Compound; Case; Functional; Remark; Result
wurtzite AlN with Mg on 16.7% of the cation sites and Hf on 16.7% of the cation sites; (0001) film at +1% biaxial strain, one quasi-random Al32Mg8Hf8N48 cell, uniform polarization reversal through the layered hexagonal structure; r²SCAN; not checked against measurements; "activation barrier for ferroelectric switching 201.2 meV per formula unit; reaction energy of polarization switching, E_final − E_initial, without dopant rearrangement -5.8 meV per formula unit; spontaneous polarisation along c, taken as half the switched charge 110.5 μC cm⁻²"
HfO2/SiO2 on Si0.5Ge0.5(001) strained to Si; "Si atom (bonded to 1 O at 1.65 Å, 1 Cl at 2.07 Å, 1 Si at 2.31 Å and 1 Ge at 2.32 Å; bonded to the added Cl; 0.8 Å into the Si0.5Ge0.5 from the Si0.5Ge0.5/SiO2 interface at the channel's upper face) at a Si dangling bond (backed by one Ge, one O and one Si) with added Cl (charge 0; 0.2 Å into the Si0.5Ge0.5 from the Si0.5Ge0.5/SiO2 interface at the channel's upper face) in a stack"; PBEsol ΔSCF on HSE06 geometries; "atoms' shifts narrowly missed their lab check; one small model of the interface; the alloy is an ordered stand-in; the frozen core made Si's shifts 12% too large in test molecules"; "Si 2p core-level shift (CLS) from the mean binding energy inside the Si0.5Ge0.5 in the absence of the defect 1.48 eV; Si 2p initial-state shift with respect to the average binding energy in the interior of the Si0.5Ge0.5 without the defect 0.89 eV; final-state contribution to the Si 2p binding-energy shift relative to the mean line inside defect-free Si0.5Ge0.5 0.59 eV"